DFT results

| Crystal | Space group | Method | Result | measured |
|---|---|---|---|---|
| antiperovskite Fe4N | - | PBE | net magnetization 1.99 μ_B/atom | saturation moment per atom = 1.78 μB |
| BaEuO2 | #227 | PBE | formation enthalpy -2.63 eV/atom | - |